DFT results

| Formula | Symmetry | System | Theory | Remark | Spin density integrated over the atom's Voronoi cell [electrons] |
|---|---|---|---|---|---|
| diamond cubic Si | Fd-3m | B on Si's site next to N on Si's site, charge -1, spin 1/2, about C3v symmetry, nucleus: Si with 4 Si at 2.36 to 2.39 Å, 8.16 Å from the atom with the most spin, mean of 6 alike | r²SCAN on HSE06 geometries | sensitive to the k-mesh | 0.002 |